Simulation summary

crystal & symmetry & system & method & remark & result & measured \\
\hline
InHg2AgS4 & Cm & - & DFT-HSE06 & - & calculated widest band gap in the vicinity of the Fermi level 0.701 eV; calculated energy separation between the highest filled and lowest empty states 0.701 eV & - \\
Rh2Ti2Y & I4/mmm & (100)-oriented surface, 6.3 Å thin film & r2SCAN+SOC & - & mean density of states in a window of roughly ±0.2 eV centred on EF 1.081 states/eV per atom & - \\
Ti2CoZn & P4/mmm & - & PET-OMat-S (machine-learned potential) & - & min. optical phonon freq. at Γ (imag. as negative) 116.9 1/cm & - \\
bismuth sesquioxide & Pbcn & (010)-oriented surface, 5.2 Å thin film & DFT-HSE06 & - & calculated energy gap 4.04 eV & bulk Bi2O3 (phase not stated): band gap = 2.8 eV (300 K, direct) \\
VCr4Te8 & P-3m1 & Se(Te) (3-fold site), 1 out of 16 & DFT-r2SCAN & - & substitution energy E_sub -0.48 eV & - \\
Hg2Cd6PS7 & Cmm2 & intermediate pair configuration & MACE-MPA-0 (machine-learned potential) & - & pair interaction energy (negative = attractive) 0.152 eV & - \\
yttrium vanadate & I4_1/amd & Ru(V), 1 out of 6 & DFT-r2SCAN & - & unit-cell edge length a 7.141 Å; c 6.337 Å; doped-site bond distance d_avg, averaged over the 4 nearest neighbours 1.812 Å; volume change per atom 0.955 % & - \\
Sb3Te4 & Cmmm & - & DFT-HSE06 & - & mean atomic volume 33.3 Å3/atom & - \\
In3Zr & I4/mmm & V(Zr)^0, supercell size: 36 atoms & DFT-r2SCAN & - & mean density of states in a window of roughly ±0.4 eV centred on EF 0.380 states/eV per atom & - \\
Sc6PTe3Se2 & C2/m & - & DFT-r2SCAN & - & unit-cell edge length a 6.882 Å; b-axis length 11.94 Å; c 6.997 Å & - \\
Ag2CaGe2 & I4/mmm & V(Ag)^0, 25-atom supercell, referenced to the pure elements & rSCAN & doubtful: it includes the strain energy of another functional's geometry & E_f 0.84 eV & - \\
Ir3Co3Cr2 & Fmmm & - & rMGGAC & doubtful: the run may have ended in a false, metastable or unconverged electronic or spin state & total magnetic moment per atom 1.30 μB/atom & - \\
Ge3Si & P3m1 & B substituting for Si (site 1 of 4), 1 in 12 & PET-OMat-S (machine-learned potential) & - & substitution energy E_sub 1.06 eV & - \\
La3As2S & Immm & - & DFT-PBEsol & - & K0 77 GPa & - \\
PuRh3 & Pm-3m & (111) surface, 9.1 Å film & PET-OMat-S (machine-learned potential) & - & surface energy γ 1.86 J m⁻² & - \\
Pt3Rb2S4 & Fmmm & (110)-oriented surface, 11.0 Å thin film & optPBE-vdW & - & calculated energy gap 0.00 eV & - \\
MgBrAt & C2/m & - & optPBE-vdW & - & electron effective mass m* 0.22 mₑ & - \\
CaNi4Al8 & C2/m & - & DFT-PBEsol & - & mean density of states in a window of roughly ±0.4 eV centred on EF 0.347 states/eV per atom & - \\
Al2Rh6B & Fm-3m & (111)-oriented surface, 18.0 Å thin film & DFT-PBEsol & - & work function 5.02 eV & - \\
HfCa2O4 & Pbam & (100)-oriented surface, 11.4 Å thin film & DFT (LDA) & doubtful: it includes the strain energy of another functional's geometry & surface energy γ 1.55 J m⁻² & - \\
Al2Cu4Ru & I4mm & - & rev-vdW-DF2 & - & mean density of states in a window of roughly ±0.4 eV centred on EF 0.667 states/eV per atom & - \\
Zn4CdMg2O7 & R3m & V(Zn)^0 (site 1 of 4), 42-atom supercell, referenced to the pure elements & vdW-DF-cx & doubtful: it includes the strain energy of another functional's geometry & E_f 5.81 eV & - \\
Pd3Sc2Y & P4/mmm & (101)-oriented surface, 9.4 Å thin film & r2SCAN+SOC & doubtful: it includes the strain energy of another functional's geometry & surface energy γ 1.52 J m⁻² & - \\
Ag6AsPSe8 & Pm & - & PBEsol+D3 & doubtful: it includes the strain energy of another functional's geometry & mixing energy relative to Ag3PSe4 and Ag3AsSe4 in the Pmn21 structure 0.913 meV per atom & - \\